CoCuAl (I4mm) (under 8 GPa pressure) was studied in r²SCAN, where its unit cell dimension a equals 2.801 Å, its lattice constant c equals 8.482 Å, its crystallographic density Dx equals 7.457 g/cc, its mean nearest-neighbor separation equals 2.403 Å and its mean bond length between the Al site and its 14 nearest neighbours equals 2.593 Å.
CaTaN2 (I41/amd) was studied in GGA-PBEsol, where its single-crystal elastic constant C33 equals 480.3 GPa, its single-crystal elastic constant C44 equals 82.12 GPa, its Poisson's ratio (Voigt–Reuss–Hill average) equals 0.249, its longitudinal wave speed cL in a polycrystal equals 6.543 km s⁻¹, its vt (polycrystal) equals 3.782 km s⁻¹ and its θD from elastic constants equals 551.5 K.
Within GGA-PBEsol, NaSc2AsO6 (R3) is found to have a formation energy from the elements of -2.57 eV per atom.
Within HSE, Ag2HfSO6 (Fm-3m) (at 10 GPa) is found to have a unit cell dimension a of 7.355 Å, a crystallographic density Dx of 8.717 g/cc, a mean nearest-neighbor separation of 1.873 Å, a d_min(Hf–first shell) of 2.038 Å, a first-shell Hf bond distance (max.) of 2.038 Å and a dilatation ΔV/V of -3.985 %.
Within LDA, Ag2AlInSTe3 (P1) (remark: doubtful: it includes the strain energy of another functional's geometry) is found to have a formation energy from the elements of -0.28 eV per atom.
Within GGA-PBEsol, Y2MnS4 (Cmc21) (FM spin arrangement) is found to have a unit cell dimension a of 3.741 Å, a unit cell dimension b of 12.13 Å, a lattice constant c of 12.66 Å, a crystallographic density Dx of 4.174 g/cc and a mean nearest-neighbor separation of 2.570 Å. In the lab, Y2MnS4 (Y2MnS4 type, Cmc21) shows a density of 3.94 g/cm³.
Within r²SCAN, RbCrSnSe4 (P1) (P1-type order, 67% pairs of dissimilar atoms) (remark: doubtful) is found to have a mh* (harmonic average over directions) of 0.889 m_0.
NaCuSe (Cmme) ((001) in-plane biaxial strain of +2%) was studied in GGA-PBEsol, where its onset energy of strong light absorption (abs. coeff. 10/μm) equals 2.770 eV, its reflectivity at 589 nm equals 22.24 %, its refractive index at a wavelength of 589 nm equals 2.785, its extinction coefficient κ (λ = 589 nm) equals 0.007, its refractive index at a wavelength of 193 nm equals 1.426 and its extinction coefficient κ (λ = 193 nm) equals 1.422.
Within PET-OMat-S (machine-learned potential), Sc5SnTe4 (I4/m) is found to have a B0 of 60 GPa.
HfTa (Pm-3m) ((001) in-plane biaxial strain of -2.25%) was studied in PET-OMAD-S (machine-learned potential), where its volume equals 19.3 Å^3/atom.
Ca5Ag4Al (P4/mmm) was studied in LDA (remark: doubtful), where its near-Fermi-level density of states (DOS, window half-width ≈ 0.2 eV) equals 0.709 states/eV per atom.
LaCdPO (R-3m) was studied in HSE, where its conduction-band effective mass equals 0.48 m_0.